* cubic CrMnRuSi (space group F-43m): r²SCAN optical reflectivity R at 450 nm 46 %, optical reflectivity R at 550 nm 48 %, optical reflectivity R at 633 nm 49 %, optical reflectivity R at 650 nm 48 %